## In2Ag2TeSe3 (#5)
OFR2 results
energy of mixing from AgInTe2 and AgInSe2 in the I-42d structure: 5.685 meV/atom